DFT results

Task: estimate the GGA-PBEsol result for TiNb2TaSi4 [Pmm2, orthorhombic] (-1% uniaxial strain along [100]).
Answer: longest center-to-vertex distance in the Si coordination polyhedron 2.943 Å and average transverse strain 0.520 %

Task: estimate the GGA-PBE result for SnSiO4 [Cc] (-1% uniaxial strain along [100]).
Answer: longest center-to-vertex distance in the Si coordination polyhedron 1.640 Å and average transverse strain 0.471 %

Q: What does GGA-PBEsol give for Co2PtNiSi4 [Pm] (at 4.5 GPa)?
A: The longest center-to-vertex distance in the Si coordination polyhedron is 2.680 Å and the volume strain εV is -2.114 %.

Task: estimate the GGA-PBEsol result for W2MoSi6 [C222, orthorhombic] (+1.2% biaxial strain in the (100) plane).
Answer: longest center-to-vertex distance in the Si coordination polyhedron 2.704 Å and lattice strain perpendicular to the (100) planes -0.578 %

Task: estimate the GGA-PBEsol result for ordered Ge0.1Si0.9 [Cm, monoclinic] (at 3 GPa).
Answer: longest center-to-vertex distance in the Si coordination polyhedron 2.380 Å and volume strain εV -3.025 %

Task: estimate the DFT-LDA result for ordered Si0.5Ge0.25Sn0.25 [Pmma, orthorhombic] (+1.6% uniaxial strain along [100]).
Answer: longest center-to-vertex distance in the Si coordination polyhedron 2.420 Å and average transverse strain -0.404 %

Q: What does DFT-LDA give for CeYCo4Si4 [C2/m] (-2% biaxial strain in the (001) plane)?
A: The longest center-to-vertex distance in the Si coordination polyhedron is 2.432 Å and the lattice strain perpendicular to the (001) planes is 1.586 %.

Task: estimate the GGA-PBEsol result for TiGeSi [F222, orthorhombic] (-1.5% uniaxial strain along [100]).
Answer: longest center-to-vertex distance in the Si coordination polyhedron 2.794 Å and average transverse strain 0.262 %

Task: estimate the GGA-PBE result for Pt3PdGeSi3 [Pm] (-0.8% biaxial strain in the (001) plane).
Answer: longest center-to-vertex distance in the Si coordination polyhedron 2.913 Å and lattice strain perpendicular to the (001) planes 0.848 %

Q: What does r²SCAN give for Ge3Si3N8 [Pm] (+1.5% biaxial strain in the (001) plane)?
A: The longest center-to-vertex distance in the Si coordination polyhedron is 1.799 Å and the lattice strain perpendicular to the (001) planes is -1.142 %.

Q: What does r²SCAN give for SnSi2O6 [C2, monoclinic] (at 1.5 GPa)?
A: The longest center-to-vertex distance in the Si coordination polyhedron is 1.631 Å and the volume strain εV is -4.172 %.

Task: estimate the GGA-PBEsol result for ordered TiGe0.25Si1.75 [C2, monoclinic] (-3.6% uniaxial strain along [010]).
Answer: longest center-to-vertex distance in the Si coordination polyhedron 3.177 Å and average transverse strain 0.260 %

Task: estimate the GGA-PBEsol result for PtPdNi2Si4 [Pm, monoclinic] (+2.25% uniaxial strain along [010]).
Answer: longest center-to-vertex distance in the Si coordination polyhedron 2.761 Å and average transverse strain -0.845 %

Task: estimate the GGA-PBEsol result for MnP-type NiSi [Pnma] (+1% biaxial strain in the (001) plane).
Answer: longest center-to-vertex distance in the Si coordination polyhedron 2.690 Å and lattice strain perpendicular to the (001) planes -1.067 %

Q: What does GGA-PBEsol give for GeSi2 [Imm2, orthorhombic]?
A: The longest center-to-vertex distance in the Si coordination polyhedron is 2.400 Å.

Task: estimate the GGA-PBEsol result for GeSiN2O [Cm, monoclinic] (-1.2% uniaxial strain along [001]).
Answer: longest center-to-vertex distance in the Si coordination polyhedron 1.741 Å and average transverse strain 0.163 %

Task: estimate the GGA-PBEsol result for PdNiSi2 [Pmn21] (+1.2% uniaxial strain along [010]).
Answer: longest center-to-vertex distance in the Si coordination polyhedron 2.697 Å and average transverse strain -0.408 %

Task: estimate the GGA-PBEsol result for ordered NiGe0.5Si0.5 [P21/m, monoclinic] (at 2.5 GPa).
Answer: longest center-to-vertex distance in the Si coordination polyhedron 2.376 Å and volume strain εV -1.450 %

Q: What does GGA-PBEsol give for ordered NiSi0.25Ge0.75 [Pm, monoclinic] (+2% uniaxial strain along [010])?
A: The longest center-to-vertex distance in the Si coordination polyhedron is 2.426 Å and the average transverse strain is -0.818 %.

Task: estimate the GGA-PBEsol result for alpha-ZrSi [Pnma] (+3% biaxial strain in the (001) plane).
Answer: longest center-to-vertex distance in the Si coordination polyhedron 2.931 Å and lattice strain perpendicular to the (001) planes -1.513 %

Task: estimate the r²SCAN result for ordered Ge0.625Si0.375 [Cm, monoclinic] (+1% biaxial strain in the (001) plane).
Answer: longest center-to-vertex distance in the Si coordination polyhedron 2.424 Å and lattice strain perpendicular to the (001) planes -0.575 %

Task: estimate the PBE+D3(BJ) result for orthorhombic SiS2 [Ibam, orthorhombic] (at 8 GPa).
Answer: longest center-to-vertex distance in the Si coordination polyhedron 2.113 Å and volume strain εV -22.41 %

Task: estimate the GGA-PBE result for ordered Si0.5Sn0.5 [Imm2, orthorhombic] (+2.4% biaxial strain in the (001) plane).
Answer: longest center-to-vertex distance in the Si coordination polyhedron 2.655 Å and lattice strain perpendicular to the (001) planes -1.990 %

Q: What does GGA-PBEsol give for SiGe [Ama2] (-2% uniaxial strain along [010])?
A: The longest center-to-vertex distance in the Si coordination polyhedron is 2.419 Å and the average transverse strain is 0.588 %.

Q: What does GGA-PBE give for IrNi3Ge2Si2 [Pm, monoclinic] (+1% biaxial strain in the (001) plane)?
A: The longest center-to-vertex distance in the Si coordination polyhedron is 2.800 Å and the lattice strain perpendicular to the (001) planes is -1.045 %.

Task: estimate the GGA-PBEsol result for ordered W0.5Mo0.5Si2 [P2, monoclinic] (-1.6% biaxial strain in the (001) plane).
Answer: longest center-to-vertex distance in the Si coordination polyhedron 2.697 Å and lattice strain perpendicular to the (001) planes 0.879 %

Task: estimate the DFT-LDA result for ZrTa3Si4 [Pmm2, orthorhombic].
Answer: longest center-to-vertex distance in the Si coordination polyhedron 2.995 Å

Q: What does r²SCAN give for TiPt3Si4 [Pm, monoclinic] (-2.25% biaxial strain in the (001) plane)?
A: The longest center-to-vertex distance in the Si coordination polyhedron is 2.748 Å and the lattice strain perpendicular to the (001) planes is 2.427 %.

Q: What does r²SCAN give for ordered Ge0.75Si1.25C [Pm, monoclinic] (-1.2% biaxial strain in the (100) plane)?
A: The longest center-to-vertex distance in the Si coordination polyhedron is 2.472 Å and the lattice strain perpendicular to the (100) planes is 0.983 %.

Task: estimate the GGA-PBE result for SiGe3N4O2 [P1, triclinic] (-1.6% uniaxial strain along [010]).
Answer: longest center-to-vertex distance in the Si coordination polyhedron 1.746 Å and average transverse strain 0.344 %

Q: What does GGA-PBE give for ordered NiGe0.25Si0.75 [Pm, monoclinic] (+0.8% uniaxial strain along [001])?
A: The longest center-to-vertex distance in the Si coordination polyhedron is 2.746 Å and the average transverse strain is -0.264 %.

Task: estimate the GGA-PBEsol result for Ge3Si7 [Imm2] (+1.6% biaxial strain in the (001) plane).
Answer: longest center-to-vertex distance in the Si coordination polyhedron 2.410 Å and lattice strain perpendicular to the (001) planes -1.278 %